[r²SCAN] orthorhombic Sc3IrO7 (No. 20), Sc_Ir⁰ defect, 44-atom host supercell, chemical potentials taken from the elemental phases (remark: not the ground state): energy of formation = -5.87 eV